DFT results

Si-H/NH-terminated β-Si3N4(0001) (6.0 and 6.0 nm⁻², respectively), butanethiol adsorbed, 1.50 nm² cell, gas at 10 Pa by transition-state theory on rev-vdW-DF2//r2SCAN+rVV10 (remark: not checked against measurements) → log10 of the fractional coverage of physisorbed or chemisorbed intact molecules in equilibrium with the gas at 250 °C, not counting reactions -8.3
ZB indium arsenide, sulfur on the arsenic site, charge +1 by GGA-PBEsol (remark: the host's gap nearly or wholly closes in this functional) → isotropic on-site force constant of S 5.6 eV/Å²
an adlayer of atomic C on Si-terminated C49-TiSi2(021) (axes a < c < b), 1.36 nm² cell by optB88-vdW//rev-vdW-DF2 (remark: not checked against measurements; lies above a mixture of thinner and denser layers in rev-vdW-DF2) → mean energy of formation per adsorbate from CH4(g) and H2(g) at 4.4 per nm² 1.45 eV
gas-phase reaction Sb(NEt2)3 + H2O → Sb(NEt2)2(OH) + HNEt2 by transition-state theory on r2SCAN-D4//PBE0-D3(BJ) (remark: not checked against measurements; the barrier from the reactants' complex may be much higher) → log10 k_eff (s⁻¹) per molecule at 100 Pa co-reactant pressure and 200 °C 1.0, log10 k_eff (s⁻¹) per molecule at 100 Pa co-reactant pressure and 300 °C 1.2, log10 k_eff (s⁻¹) per molecule at 100 Pa co-reactant pressure and 400 °C 1.4
the reaction C2H5* → CH3* + CH2* on Mo/N-terminated β-Mo2N(001) by rev-vdW-DF2 (remark: not checked against measurements) → reaction energy E_rxn, non-interacting separate adsorbates -0.12 eV
reaction Ir(MeCp)(cod)* → Ir(cod)* + (MeCp)* on Ir(111) precovered with 0.6 (MeCp) per nm², 1.61 nm² cell, cod: 1,5-cyclooctadiene by harmonic transition-state theory on optB88-vdW//rev-vdW-DF2 (remark: the same calculation in rev-vdW-DF2 missed its lab check on clean surfaces' barriers; any barrier to entering the layer is left out; the saddle is mainly another motion than the bond's breaking; may be too fast, as any rise to the separated fragments isn't counted) → log10 of the reactive sticking coefficient at 300 °C, neglecting site blocking by the layer -1.8
freestanding (-101)-oriented monoclinic Hf0.5Zr0.5O2 (P21/c) thin film with a thickness of 8 cation layers, Hf and Zr in alternate planes, with 1 HF taken up on each face per 35 Å² cell by r2SCAN on r2SCAN+rVV10 geometries (remark: not checked against measurements; sensitive to the arrangement of H) → magnitude of the vacuum potential step across the slab 0.00 eV
N on O's site in amorphous In-Ga-Zn oxide (In:Ga:Zn = 4:2:3), at an O site originally bonded to Ga at 1.80 Å, Zn at 1.89 Å, In at 2.14 Å by HSE (remark: a learned potential made the glass; not checked against measurements, and a related check on crystals missed; a single hole may be bound too weakly; one site in one model) → effective two-electron correlation energy (U_eff) -0.34 eV
gas-phase reaction As(OH)2 → As(OH) + OH by ωB97M(2)//PBE0-D3(BJ) (remark: not checked against measurements) → BDE at 298 K 350.9 kJ mol⁻¹
Ag in place of one Si atom 0.5 Å below the Si-terminated tetragonal WSi2(112) surface by rev-vdW-DF2 (remark: this method missed its lab check on pure metals) → substitution energy E_sub (Ag on the Si site, elemental solid reference states) 0.45 eV, seg. energy (ref. like site at depth 4.4 Å, negative favors this site) -2.41 eV
diamond cubic silicon, palladium at a substitutional site, charge -1, spin 1/2, about C1 symmetry, nucleus: Pd with 4 Si at 2.31 to 2.36 Å, part of the defect and with the most spin by r2SCAN on HSE06 geometries (remark: transition-metal guests' couplings missed their lab check; not the lowest state that a search found; the ground state is unsure; the orbital term is left out, and may be large) → dipolar ¹⁰⁵Pd hyperfine coupling constant T (A∥ = A_iso + 2T) -20.1 MHz
the gas-phase reaction Ru(EtCp)2 + Si(OH)(NH2)3 → Ru(OSi(NH2)3)(EtCp) + EtCpH, second reactant: a molecular model of a silanol on nitride; surface modeled: silicon nitride; EtCpH: 1-ethylcyclopentadiene by PBE0-D3(BJ)//ωB97X-D3(BJ) (remark: not checked against measurements; the new group bends back onto the metal, which a surface may not allow) → molar reaction enthalpy Δ_rH at T = 298 K 201.1 kJ mol⁻¹
interstitial C at the asymmetric 48.9° Σ51 (1 -4 0)/(-10 -2 7) grain boundary in bcc Mo, site ranked 104 of 123 from the most stable by a learned potential, 0.81 solute atoms per nm² by LAK + Landauer transport (remark: the same calculation in r2SCAN missed its lab check on pure metals' clean boundaries) → additional specific resistance due to the solute -0.006 fΩ m², AR 1.06 fΩ m², mean reflection coefficient for electrons arriving from the (1 -4 0) grain 56.4 %, mean reflection coefficient for electrons arriving from the (-10 -2 7) grain 54.3 %, ballistic Landauer conductance per unit area 0.5219 ×10¹⁵ S/m²
densified glassy SiO2, one H2 molecule, at one cell's bottleneck, in a ring of 8 Si and 8 O atoms, centred 1.92 Å from the nearest atom of the undisturbed glass, closest contact H to O 2.18 Å by rev-vdW-DF2 on r2SCAN+rVV10 geometries (remark: not checked against measurements; the glass is a bond-switching model) → permeation activation energy E_P (maximum along the most favorable pathway through the glass, measured from the free gas) 0.86 eV, diffusion activation energy E_D (maximum along the most favourable pathway through the glass, measured from the most stable site) 1.00 eV
surface reaction SiHF* → SiF* + H* on the Si-terminated PtSi(011) surface (axes b < a < c) by rev-vdW-DF2 (remark: the barrier may be too low, as DFT didn't follow the whole path) → length of the breaking Si-H bond in the transition state 2.25 angstrom, ν‡ (magnitude of the imaginary frequency, fixed slab) 187 cm-1, net atomic Bader charges summed over the adsorbate in the transition state 0.17 e, ZPE difference between transition state and initial state -0.06 eV
layered hexagonal (held flat) GaN with Gd on 16.7% of the cation sites, clamped to the wurtzite phase's (0001) plane at 0% biaxial strain, one quasi-random Ga40Gd8N48 cell by r2SCAN+rVV10 → volume per cation 24.41 Å³, ratio of lattice constants c/a 1.583, average biaxial film stress σ_f (compressive negative) -14.1 GPa